First-principles data

Q: What does DFT-HSE06 give for a Re(Zn) center in ordered Mg0.25Zn0.75Se (P-43m) (an ordered alloy)?
A: The distance from the Re atom to its nearest neighbour, Se (charge +3) is 2.35 Å, the displacement of the Re atom from the lattice site (charge +3) is 0.02 Å, the distance from the Re atom to its nearest neighbour, Se (charge +2) is 2.39 Å, the displacement of the Re atom from the lattice site (charge +2) is 0.02 Å, the distance from the Re atom to its nearest neighbour, Se (charge +1) is 2.42 Å and the displacement of the Re atom from the lattice site (charge +1) is 0.01 Å.